Simulation summary

crystal & symmetry & system & functional & result \\
\hline
GeSi$_3$C$_3$Sn & P3m1, trigonal & under biaxial strain of +3% in the (0001) plane & GFN1-xTB (tight binding) & ΔE vs. the undeformed cell 19.37 meV atom⁻¹; average in-plane stress (tensile positive) 7.509 GPa \\
KLaAu4O8 & I-4 & +2% biaxial strain in the (001) plane, other dimensions held & PBEsol & ΔE vs. the undeformed cell 6.311 meV atom⁻¹; average in-plane stress (tensile positive) 3.752 GPa \\
fluorite CeO$_2$ & - & under biaxial strain of +2% in the (111) plane & SevenNet-0 (machine-learned potential) & ΔE vs. the undeformed cell 6.206 meV atom⁻¹; average in-plane stress (tensile positive) 3.572 GPa \\
Cs2PbSnI6 & P4/m & -3.6% biaxial strain in the (001) plane & PBEsol & ΔE vs. the undeformed cell 14.53 meV atom⁻¹; average in-plane stress (tensile positive) -1.524 GPa \\
Ba$_2$InNbO$_6$ & P4/mmm, tetragonal & (001) in-plane biaxial strain of +3%, no out-of-plane cell relaxation & SevenNet-l3i5 (machine-learned potential) & ΔE vs. the undeformed cell 26.13 meV atom⁻¹; average in-plane stress (tensile positive) 8.630 GPa \\
ZrO2 & Pca21 & -1.2% uniaxial strain along [100] & r²SCAN & ΔE vs. the undeformed cell 1.658 meV atom⁻¹; longitudinal stress in uniaxial tension (+) or compression (−) -3.739 GPa \\
SrHfTe$_6$ & - & free-standing 2D crystal, +2% in-plane biaxial strain & MACE-MPA-0 (machine-learned potential) & ΔE vs. the undeformed cell 8.050 meV atom⁻¹; mean in-plane stress (σ$_{xx}$ + σ$_{yy}$)/2 (negative in compression) 2.579 N/m \\
ordered In$_{0.75}$Ga$_{0.25}$Te$_{0.25}$Se$_{0.75}$ & P3m1, trigonal & under uniaxial strain of -3.6% in the [1$\bar{1}$00] direction, other dimensions fixed & PBE+D3(BJ) & ΔE vs. the undeformed cell 7.661 meV atom⁻¹; longitudinal stress in uniaxial tension (+) or compression (−) -2.343 GPa \\
Sn$_2$OH$_2$ & C2/m, monoclinic & (010) in-plane biaxial strain of +1.5%, no out-of-plane cell relaxation & LDA & ΔE vs. the undeformed cell 1.715 meV atom⁻¹; average in-plane stress (tensile positive) 1.139 GPa \\
ordered PbZr$_{0.5}$Ti$_{0.5}$O$_3$ & P4mm, tetragonal & under biaxial strain of -1.2% in the (001) plane & LDA & ΔE vs. the undeformed cell 2.395 meV atom⁻¹; average in-plane stress (tensile positive) -2.289 GPa \\
diopside (CaMgSi$_2$O$_6$) & C2/c, monoclinic & uniaxial strain ε = -1.5% along [010] & PET-OMat-S (machine-learned potential) & ΔE vs. the undeformed cell 1.075 meV atom⁻¹; longitudinal stress in uniaxial tension (+) or compression (−) -1.961 GPa \\
BiSbTe$_3$ & - & free-standing 2D crystal, +6% in-plane biaxial strain & PET-OMAD-S (machine-learned potential) & ΔE vs. the undeformed cell 39.21 meV atom⁻¹; mean in-plane stress (σ$_{xx}$ + σ$_{yy}$)/2 (negative in compression) 2.923 N/m \\